r²SCAN gives L12 AuCu3 [Pm-3m] a lowest optical phonon at the zone centre (negative if imaginary) of 117.1 cm⁻¹.
PET-OMat-S (machine-learned potential) gives intermetallic TaWCu<sub>6</sub> [P4/mmm] a lowest optical phonon at the zone centre (negative if imaginary) of -63.18 cm⁻¹.